Crystal  Symmetry  experimental value  Theory  Magnetic moment [μB per atom]
TaCo2Al  Fm-3m  saturation moment per atom = 0.375 μB (L2_1)  vdW-DF-cx  0.42
CrSI  Pmmn  -  HSE12  1.00